First-principles data

Compound, Symmetry, Theory, Remark, Magnetic moment [μB per atom]
DyScSb, P4/nmm, r2SCAN, 4f moments left out; the magnetic order is undecided, 0.1